Computed values

1. Cd4SeS3 in P-4m2: r²SCAN with spin-orbit coupling r²SCAN linear spin-splitting constant α_CBM 0.00 eV Å, Rashba-like share of the spin pattern at the bottom of the conduction band (r2SCAN meta-GGA) 0.00 %, valley splitting at the valence band maximum (r2SCAN) 0.000 meV